the reaction cyclo[C(CHCH2)CHCHCHCH]* + O* → cyclo[C(CHCH)CHCHCHCH]* + OH* on Ru(10-11) by rev-vdW-DF2 (remark: this method missed its lab check) → reaction barrier referenced to the separately adsorbed reactants 1.30 eV
elementary step MoO2Cl2* + B* → MoO2Cl* + BCl* on Mo(110) by r²SCAN+rVV10//rev-vdW-DF2 (remark: the same calculation in rev-vdW-DF2 missed its lab check) → reaction barrier referenced to the separately adsorbed reactants 0.99 eV